First-principles data

| compound | space group | case | theory | remark | γ_surf [J/m^2] |
|---|---|---|---|---|---|
| Ru5 Sn1 Ti4 | P4/mmm | (110)-oriented surface, thickness t = 6.5 Å | HISS | doubtful: it includes the strain energy of another functional's geometry | 2.79 |
| Cu1 Sc1 Y1 | I4mm | (110)-oriented surface, thickness t = 9.4 Å | PBEsol | - | 1.13 |
| Al5PAsSb3 | Imm2 | (010) surface, 8.4 Å film | PET-OMAD-S (machine-learned potential) | - | 0.66 |
| chalcopyrite InGaSb2 | - | (110)-oriented surface, thickness t = 13.4 Å | PBEsol | - | 0.50 |
| Bi1 Br1 O2 Sr1 | P2_1/m | (010)-oriented surface, thickness t = 8.5 Å | PBEsol | - | 0.48 |
| Mo4 V1 | R-3m | (0001)-oriented surface, thickness t = 13.4 Å | SevenNet-0 (machine-learned potential) | - | 3.23 |
| Ni3 Se4 Te2 | C2/m | (010)-oriented surface, thickness t = 5.5 Å | SevenNet-l3i5 (machine-learned potential) | - | 0.49 |
| In1 Ni1 Ti1 Zn1 | F-43m | (110)-oriented surface, thickness t = 4.4 Å | PET-OMat-S (machine-learned potential) | - | 0.99 |
| NbWSi2C4 | P3m1 | (11-20) surface, 4.7 Å film | HSE06 | doubtful: it includes the strain energy of another functional's geometry | 2.05 |
| Cu1 Hg2 In1 Se4 | Cm | (010)-oriented surface, thickness t = 8.4 Å | r2SCAN | - | 0.24 |
| N2 Te1 Zr2 | P6_3/mmc | (11-20)-oriented surface, thickness t = 5.5 Å | r2SCAN+SOC | doubtful: it includes the strain energy of another functional's geometry | 1.05 |
| Au2 Ba1 Mg1 Zn2 | P-3m1 | (10-10)-oriented surface, thickness t = 15.6 Å | r2SCAN | - | 0.98 |
| Cu3Au-type Pt3In | - | (111)-oriented surface, thickness t = 9.2 Å | r2SCAN | - | 1.44 |
| Fe1 Pd1 Sb4 | P2_1/c | (010)-oriented surface, thickness t = 6.4 Å | HSE06 | doubtful: it includes the strain energy of another functional's geometry | 0.64 |
| Ca2 Ra1 Sb2 | P-3m1 | (11-20)-oriented surface, thickness t = 10.3 Å | r2SCAN | - | 0.62 |
| C1 N2 Nb1 Zr2 | I4/mmm | (110)-oriented surface, thickness t = 9.0 Å | r2SCAN | - | 1.62 |